Task: estimate the LAK on r²SCAN geometries result for a Ga atom (bonded to 4 O; 3.85 Å from the defect) at an O vacancy (charge 0; the missing O was bonded to 2 In and 1 Zn; nearest metals Zn at 1.6 Å, In at 1.9 Å, In at 1.9 Å, Ga at 3.3 Å and Zn at 3.6 Å) in a-InGaZnO4 (cooling rate 3 K/ps) (remark: such values missed their lab check; a learned potential made the glass).
Answer: ⁷¹Ga C_Q -26.8 MHz

Q: What does HSE06 on r²SCAN geometries give for a Ga atom (with a share of the trapped electrons; neighbours O at 1.86, 1.88 and 1.92 Å; nearest metal Ga at 2.41 Å; 4.73 Å from the defect) at interstitial H (charge -1; as a hydroxyl; nearest metals Ga at 2.4 Å, Ga at 2.5 Å, Ga at 2.5 Å, Ga at 2.6 Å and Ga at 2.9 Å) in Ga2O3 (amorphous) (remark: such values missed their lab check; a learned potential made the glass; metals trap two of the electrons, and in HSE06 such forms are almost never as stable as charge +1)?
A: The ⁷¹Ga C_Q is 19.6 MHz and the asymmetry parameter of the nuclear quadrupole interaction is 0.36.

Task: estimate the LAK on r²SCAN geometries result for a Ga atom (bonded to 5 O at 1.81 to 2.22 Å) in amorphous oxide of In and Ga in the atomic ratio 1:5 (quenched, defect-free, sample ID 2) (remark: such values missed their lab check; a learned potential made the glass).
Answer: ⁷¹Ga C_Q 26.0 MHz

Task: estimate the r2SCAN result for a Ga atom (bonded to 4 O; 3.97 Å from the defect) at an O vacancy (charge 0; the missing O was bonded to 1 In, 1 Ga and 1 Zn; nearest metals Ga at 1.4 Å, Zn at 1.5 Å, In at 2.8 Å, Ga at 3.3 Å and Zn at 3.5 Å) in amorphous In-Ga-Zn-O (In:Ga:Zn = 1:1:4) (remark: such values missed their lab check; a learned potential made the glass).
Answer: ⁷¹Ga C_Q 13.0 MHz and asymmetry parameter of the nuclear quadrupole interaction 0.78

Task: estimate the r2SCAN result for a Ga atom (bonded to 4 O at 1.84 to 1.89 Å) in amorphous In-Ga-Zn oxide (In:Ga:Zn = 3:1:2) (defect-free, quenched sample 2) (remark: such values missed their lab check; a learned potential made the glass).
Answer: ⁷¹Ga C_Q 27.6 MHz and asymmetry parameter of the nuclear quadrupole interaction 0.11

Q: What does r2SCAN give for a Ga atom (bonded to 4 O at 1.79 to 1.91 Å) in amorphous In-Ga oxide (In:Ga = 1:2) (defect-free, quenched sample 2) (remark: such values missed their lab check; a learned potential made the glass; the sign means little, as η is near 1)?
A: The ⁷¹Ga C_Q is -18.4 MHz and the asymmetry parameter of the nuclear quadrupole interaction is 0.97.

Task: estimate the r2SCAN result for a Ga atom (with a share of the trapped electrons; neighbours O at 1.86, 1.92 and 1.94 Å; nearest metal In at 2.70 Å; 3.41 Å from the defect) at interstitial H (charge -1; as a hydroxyl; nearest metals Zn at 2.5 Å, Ga at 2.6 Å, In at 2.8 Å, In at 2.9 Å and In at 3.0 Å) in amorphous In-Ga-Zn oxide (In:Ga:Zn = 2:3:1) (remark: such values missed their lab check; a learned potential made the glass; metals trap two of the electrons, and in HSE06 such forms are almost never as stable as charge +1; includes a lasting rearrangement of the glass).
Answer: ⁷¹Ga C_Q -17.6 MHz and asymmetry parameter of the nuclear quadrupole interaction 0.17

Task: estimate the HSE06 on r²SCAN geometries result for a Ga atom (bonded to 4 O; to 5 O without the defect; 3.97 Å from the defect) at an O vacancy holding one H (charge +1; as H on metal; the missing O was bonded to 1 In, 2 Ga and 1 Zn; nearest metals Ga at 1.8 Å, Ga at 2.1 Å, In at 2.2 Å, Zn at 2.4 Å and Zn at 3.6 Å) in amorphous In-Ga-Zn-O (In:Ga:Zn = 1:2:1) (remark: such values missed their lab check; a learned potential made the glass).
Answer: ⁷¹Ga C_Q -16.3 MHz